Simulation summary

## CaZn5As4 (P-3m1, #164)
LAK results
DOS within ~0.2 eV of EF: 0.086 states/eV per atom

## Zr3W2AlC2 (P3m1, #156)
LDA results
DOS within ~0.2 eV of EF: 0.756 states/eV per atom